| Formula | Case | Functional | Remark | Relative energy of substitutional Sc, referenced to the most stable Sc state there [eV] |
|---|---|---|---|---|
| Sc diffusing along the Rh(111)/TiN(111) CSL interface (Ti termination) | 16:13 lattice match, 13.9° rotation, strains of -0.4% and -0.4% in TiN | RPBE | the same calculation in r2SCAN missed its lab check; an idealized interface | 0.00 |